Ba4Ta2O9 (P63/m), In substituting for Ta, 1 in 4 | BLYP (remark: doubtful: it includes the strain energy of another functional's geometry) | substitution energy E_sub 9.93 eV
N1 Ni2 W3 (P4132), phosphorus-on-nitrogen substitution, 1 out of 4 | SCAN+rVV10 (remark: doubtful: it includes the strain energy of another functional's geometry) | substitution energy E_sub 3.70 eV
Ti2Ni-type Hf2Pt, titanium-on-hafnium substitution (14-fold site), 1 out of 16 | r2SCAN+SOC (remark: doubtful: it includes the strain energy of another functional's geometry) | substitution energy E_sub 0.24 eV
Mg3BN3 (P4/mmm), Be substituting for B, 1 in 8 | PBEsol | substitution energy E_sub 0.75 eV
ordered Zr0.5Ti0.5Se2 (P2/m), rhenium-on-titanium substitution, 1 out of 4 | PET-OMat-S (machine-learned potential) (remark: doubtful: it includes the strain energy of another functional's geometry) | substitution energy E_sub 3.28 eV
Al2 Mg1 Se4 (P-42m), indium-on-aluminum substitution, 1 out of 8 | SG4 | substitution energy E_sub 0.70 eV
Ca1 Li1 Sb1 (Pnma), cadmium-on-lithium substitution, 1 out of 8 | vdW-DF (remark: doubtful: it includes the strain energy of another functional's geometry) | substitution energy E_sub 1.60 eV
Pt1 Si1 Ti1 (Pnma), zirconium-on-titanium substitution, 1 out of 8 | r2SCAN+SOC | substitution energy E_sub -0.34 eV